Calculated properties

When Ca5B3O9F in Cm (+6.75% shear strain between [100] and [010]) is calculated with DFT-LDA (remark: doubtful), the m_h* (harmonic average over directions) is 6.325 mₑ.

We ran GGA-PBEsol on Ta4Ir5P5 in I-4, #82 (at p = 2 GPa) and found that its m_h* (harmonic average over directions) is 2.309 mₑ.